V8AlN9 (space group R-3m); r2SCAN meta-GGA; density 6.12 g/cm³; energy above competing phases 33 meV/atom; cohesive energy 6.02 eV/atom; states at Fermi level 0.11 per eV per atom
InCu5Se4 (space group P3m1); r2SCAN+rVV10; density 6.34 g/cm³; energy above competing phases 59 meV/atom; cohesive energy 3.66 eV/atom; states at Fermi level 0.09 per eV per atom
NiSb2Te5 (space group P3); r2SCAN+rVV10; density 6.52 g/cm³; energy above competing phases 54 meV/atom; cohesive energy 3.00 eV/atom; states at Fermi level 0.23 per eV per atom
YInHfTe5 (space group P21/m); r2SCAN+rVV10; density 6.07 g/cm³; energy above competing phases 38 meV/atom; cohesive energy 4.26 eV/atom
BeCd2O3 (space group Cmc2_1); r2SCAN meta-GGA; density 6.47 g/cm³; energy above competing phases 82 meV/atom; cohesive energy 4.16 eV/atom
alpha-GaF3; r2SCAN meta-GGA; density 4.57 g/cm³; energy above competing phases -1028 meV/atom; cohesive energy 4.27 eV/atom; vs experiment: density 4.47 g/cm³ (rhombohedral), cohesive energy 4.35 eV per atom (heats of formation)
Pd3K2Ge (space group R-3m); r2SCAN meta-GGA; density 6.58 g/cm³; cohesive energy 3.22 eV/atom; states at Fermi level 0.412 per eV per atom
Sc2Nb3Mn9Al (space group Imma); DFT (PBEsol); density 7.47 g/cm³; energy above competing phases 11 meV/atom; states at Fermi level 1.14 per eV per atom